Simulation summary

## Ga2AsP (001) [zincblende (100)] grown on zinc-blende BN (100)
r²SCAN+rVV10 results
work of separation (WoS): 1.41 J m⁻²
smallest cross-interface atomic separation: 1.89 Å
dipole-induced potential shift at the interface: -0.0715 eV

## Sn (110) grown on InS (010)
r²SCAN+rVV10 results
remark: this method failed a lab check: work of separation
work of separation (WoS): 0.869 J m⁻²

## Tc (10-10) grown on monoclinic HfO2 (11-1)
r²SCAN+rVV10 results
remark: this method failed a lab check: work of separation
work of separation (WoS): 1.74 J m⁻²

## PtCoO2 (0001) grown on BaZrO3 (110), fit 2
r²SCAN+rVV10 results
remark: this method failed a lab check: work of separation
work of separation (WoS): 2.56 J m⁻²

## P63/mmc C(0001) on F-43m NiMnSb(111)
r²SCAN+rVV10 results
work of separation (WoS): 0.478 J m⁻²
smallest cross-interface atomic separation: 2.78 Å
Φ(C) − Φ(NiMnSb): 0.225 eV

## ZrSe3 (101) grown on Cs2Se3 (010)
r²SCAN+rVV10 results
work of separation (WoS): 0.278 J m⁻²
smallest cross-interface atomic separation: 3.46 Å
dipole-induced potential shift at the interface: 1.79 eV

## HfTe2 (0001) grown on V3Ge (111)
r²SCAN+rVV10 results
work of separation (WoS): 1.97 J m⁻²
smallest cross-interface atomic separation: 2.64 Å
Φ(HfTe2) − Φ(V3Ge): 0.846 eV

## PrBr3 (10-11) grown on trigonal Si3N4 (10-10)
r²SCAN+rVV10 results
work of separation (WoS): 0.823 J m⁻²
smallest cross-interface atomic separation: 2.26 Å
dipole-induced potential shift at the interface: 0.0646 eV

## YVO4 (100) grown on LuVO4 (100)
r²SCAN+rVV10 results
work of separation (WoS): 1.64 J m⁻²
smallest cross-interface atomic separation: 2.23 Å
dipole-induced potential shift at the interface: -0.239 eV

## Fm-3m CaO(100) on Pm-3m BaZrO3(100)
r²SCAN+rVV10 results
work of separation (WoS): 0.951 J m⁻²
smallest cross-interface atomic separation: 2.24 Å
dipole-induced potential shift at the interface: -1.05 eV

## Pd3S (110) grown on body-centered cubic W (110)
r²SCAN+rVV10 results
work of separation (WoS): 3.99 J m⁻²
smallest cross-interface atomic separation: 2.42 Å
Φ(Pd3S) − Φ(W): 0.519 eV

## I4/mmm CsAuCl3(112) on R3m GeTe(11-20)
r²SCAN+rVV10 results
work of separation (WoS): 0.465 J m⁻²
smallest cross-interface atomic separation: 2.29 Å
dipole-induced potential shift at the interface: 0.599 eV

## Pnma Ru2Si(001) on P4mm PbTiO3(100)
r²SCAN+rVV10 results
remark: this method failed a lab check: work of separation
work of separation (WoS): 1.51 J m⁻²

## Pt (111) grown on TiSb2 (112)
r²SCAN+rVV10 results
work of separation (WoS): 3.14 J m⁻²
smallest cross-interface atomic separation: 2.61 Å
Φ(Pt) − Φ(TiSb2): 1.35 eV

## BaZnO2 (01-12) grown on InP (100), fit 2
r²SCAN+rVV10 results
work of separation (WoS): 1.37 J m⁻²
smallest cross-interface atomic separation: 2.15 Å
dipole-induced potential shift at the interface: -0.717 eV

## HfIr3 (100) grown on Sr3Sn2O7 (100)
r²SCAN+rVV10 results
remark: this method failed a lab check: work of separation
work of separation (WoS): 2.35 J m⁻²